DFT results

According to r²SCAN, an In atom (with a share of the trapped electrons; neighbours O at 2.05, 2.06 and 2.08 Å; nearest metal In at 2.66 Å; 2.49 Å from the defect) at interstitial H (charge -1; as a hydroxyl; nearest metals Zn at 2.2 Å, Zn at 2.3 Å, In at 2.5 Å, Zn at 2.7 Å and Zn at 2.9 Å) in a-InGaZnO (In:Ga:Zn = 1:1:4) (remark: a learned potential made the glass; metals trap two of the electrons, and in HSE06 such forms are almost never as stable as charge +1; includes a lasting rearrangement of the glass) has an excess s-electron population in the atomic sphere over that of the same atom in the absence of the defect of 0.12.